compound	symmetry	functional	remark	result
tetragonal MoNi2Ir	I-4m2	r2SCAN meta-GGA	-	maximum ρλ over the transport axes 8.88 ×10⁻¹⁶ Ω m²
cubic Zr6ZnSn	Pm-3	r2SCAN meta-GGA	-	CIELAB lightness 83; CIELAB a* 1; CIELAB b* 3; CIELAB chroma C* 3
rhombohedral Cs4PrAc3S8	R-3m	r2SCAN+rVV10	4f levels left out	E above hull 6 meV per atom; density ρ 4.94 g/cm3; formation energy with SOC -2.155 eV per atom
monoclinic Mn2Sb3Te	Pm	r2SCAN meta-GGA	-	minimum Mn–Sb interatomic distance 2.75 Å; minimum Mn–Te interatomic distance 2.75 Å